When a substitutional gold impurity at the silicon site in 4H-SiC (4H polytype, charge +1, spin 1, on the hexagonal site of Si, about Cs symmetry, nucleus: Si with 4 C at 1.86 to 1.88 Å, 1.86 Å from the atom with the most spin, mean of 2 alike) is calculated with r²SCAN on HSE06 geometries (remark: the ground state is unsure), the net spin on the atom (in its Voronoi cell) is 0.008 electrons.